Simulation summary

Compound & Space group & System & Method & Result \\
\hline
CsLuCdTe3 & Cmcm & - & HSE06 hybrid DFT & calculated direct band gap 2.27 eV \\
Y₈Co₂Zn₇ & P2/m & - & r2SCAN meta-GGA & total magnetic moment per atom 0.07 μB per atom \\
Ba2CoO3 & P-1 & double counting: following, kelvin: 600 & PBEsol+DMFT at 600 K, paramagnetic & paramagnetic DMFT band gap 3.0 eV; largest PM-state long-lived site magnetic moment along one axis calculated with DMFT 2.8 μB; maximum DMFT instantaneous local moment √⟨m_z²⟩ 2.85 μB \\
Na₄Te₂(CO₃) & P-6m2 & - & r2SCAN meta-GGA & crystal density 3.22 g/cm^3; energy relative to competing phases 39 meV/atom; energy of cohesion 3.93 eV per atom \\